## (112̄0)-oriented CuPt-type In₀.₅Ga₀.₅P surface, 4.0 Å film
HSE06@PBE results
EA: 3.40 eV